DFT results

La2Co3Ge in R-3m
functional: DFT (r2SCAN)
volume: 17 Å³ per atom

Ga2Se2Te in R-3m, rhombohedral, +1% equibiaxial strain in (0001)
functional: hybrid DFT (HSE06)
density of states within about 0.2 eV of the Fermi level: 0.210 states/eV per atom

GeMoSi in Cmmm, orthorhombic
functional: DFT (PBEsol)
density of states within about 0.2 eV of the Fermi level: 0.134 states/eV per atom
shear modulus (Hill average): 169.2 GPa
Young's modulus (Hill average): 395.7 GPa
Drude plasma energy (mean over directions): 2.315 eV
resistivity times mean free path, ρλ (mean over directions): 53.30 10⁻¹⁶ Ω m²
Poisson's ratio (Hill average): 0.169

C6Si5Ti in R3, rhombohedral
functional: DFT (r2SCAN)
calculated smallest direct gap: 2.428 eV

HfO3Sr in Cmcm, orthorhombic, -1.5% equibiaxial strain in (010)
functional: optPBE-vdW
energy relative to the unstrained cell: 5.180 meV/atom
mean in-plane stress, positive in tension: -3.742 GPa

C6Si5Sn in P3m1, trigonal
functional: DFT (PBEsol)
energy of formation: 0.0 eV per atom

GaNaP2S3Se3 in P1, triclinic
functional: mTASK
mean electron mass: 0.77 electron masses

S5Sn3Te in P31m, trigonal
functional: rev-vdW-DF2
remark: doubtful: it includes the strain energy of another functional's geometry
energy of formation: -0.4 eV per atom